DFT results

Q: What does DFT (PBE) give for Tm2Pt7Ni2Ge3 (space group C2/c)?
A: The volume is 16 Å³ per atom.

Task: estimate the DFT (PBEsol) result for a sheet of Pb2SSe.
Answer: mean in-plane Young's modulus of the sheet 44.76 N/m

Task: estimate the DFT (PBE) result for CsCu3S2 (space group P-3m1) (-4.5% [1-100] uniaxial strain, lateral dimensions fixed).
Answer: calculated smallest direct gap 1.670 eV

Q: What does DFT (PBEsol) give for Ba2SmCu3O7 (space group Pmmm) ((001)-plane biaxial strain: -2%)?
A: The density of states within about 0.4 eV of the Fermi level is 0.615 states/eV per atom, the spin polarisation near the Fermi level is 56.69 %, the largest spin moment on one atom is 4.879 μB, the energy relative to the unstrained cell is 10.48 meV/atom and the mean in-plane stress, positive in tension is -6.698 GPa.

Task: estimate the MACE-MPA-0 (machine-learned potential) result for GaBN2 (space group P3m1) (remark: without LO-TO splitting).
Answer: top optical phonon 1100 cm⁻¹

Task: estimate the DFT (PBE) result for BaCaZr2O6 (space group Imm2).
Answer: calculated band gap 3.7 eV

Q: What does DFT (PBE) give for CaCuO2 (space group P4/mmm)?
A: The volume is 12 Å³ per atom.

Task: estimate the PET-OMAD-S (machine-learned potential) result for Cu3Au-type Ag3Au (same cell size and shape as Ag3In).
Answer: lowest optical phonon at the zone centre (negative if imaginary) 90.44 cm⁻¹

Q: What does PET-OMat-S (machine-learned potential) give for CdMg6Se3Te4 (space group R3m)?
A: The elastic constant C44 is 11.30 GPa, the Poisson's ratio (Hill average) is 0.343, the longitudinal speed of sound in a polycrystal is 3.812 km/s, the transverse speed of sound in a polycrystal is 1.865 km/s and the elastic Debye temperature is 197.7 K.

Task: estimate the SevenNet-0 (machine-learned potential) result for CuGaTi2O6 (space group R3).
Answer: volume 11 Å³ per atom

Q: What does DFT (PBE) give for CoSe (space group P63/mmc) (P = 6 GPa)?
A: The density of states within about 0.2 eV of the Fermi level is 0.938 states/eV per atom and the mean Fermi velocity is 3.476 10⁵ m/s.

Task: estimate the DFT (PBEsol) result for LaYCu2Sb4 (space group P4mm) (ε_[100] = +2.4%, uniaxial).
Answer: density of states within about 0.2 eV of the Fermi level 0.326 states/eV per atom, energy relative to the unstrained cell 3.552 meV/atom and uniaxial stress, positive in tension 1.912 GPa